Within HSE06@PBE, a (110) film of KCl (about 9 Å thick, with Cs for the outermost K) is found to have an IP of 5.8 eV.
Within DFT (r2SCAN), the (11-20) surface of SrCdSnH2 (P3m1) (14.2 Å film) is found to have an IP of 4.1 eV.
Within HSE06@PBE, the alpha-AgAlO2(11-20) surface (5.8 Å slab) is found to have an IP of 6.3 eV.
Within PBE+D3, the ordered GaP0.8As0.2(11-20) surface (No. 160) (3.9 Å slab) is found to have an IP of 5.4 eV.